Computed values

- TiPd (P4/nmm), using the TiAg cell parameters: GAM near-Fermi-level density of states (DOS, window half-width ≈ 0.2 eV) 1.212 states/eV per atom, mean Fermi velocity ⟨v_F⟩ 2.234 10⁵ m/s
- RhIn2 (P4/mmm), using the CoIn2 cell parameters: LDA (VWN) near-Fermi-level density of states (DOS, window half-width ≈ 0.2 eV) 0.440 states/eV per atom, mean Fermi velocity ⟨v_F⟩ 7.960 10⁵ m/s
- MgZnGe (F-43m): GAM near-Fermi-level density of states (DOS, window half-width ≈ 0.2 eV) 0.256 states/eV per atom, mean Fermi velocity ⟨v_F⟩ 9.075 10⁵ m/s, G_VRH 17.94 GPa, aggregate Young's modulus Y (VRH) 47.01 GPa, elastic stiffness coefficient c11 57.55 GPa, elastic stiffness coefficient c12 33.17 GPa
- SrAg4Sb2 (R-3m): r²SCAN+SOC near-Fermi-level density of states (DOS, window half-width ≈ 0.2 eV) 0.127 states/eV per atom
- BaAgIn2Ge (Imm2), on the lattice of BaMgIn2Ge: PBEsol near-Fermi-level density of states (DOS, window half-width ≈ 0.2 eV) 0.292 states/eV per atom, direction-averaged ω_p 3.639 eV, mean ρ_0 × λ over crystal directions 26.93 10⁻¹⁶ Ω m²
- NbVAu2 (P4/mmm): optB88-vdW near-Fermi-level density of states (DOS, window half-width ≈ 0.2 eV) 1.207 states/eV per atom, mean Fermi velocity ⟨v_F⟩ 3.372 10⁵ m/s
- Au2AgPd2Sn (P-4m2): LDA near-Fermi-level density of states (DOS, window half-width ≈ 0.2 eV) 0.377 states/eV per atom
- CaMg2Au3 (P4/mmm): WC near-Fermi-level density of states (DOS, window half-width ≈ 0.2 eV) 0.360 states/eV per atom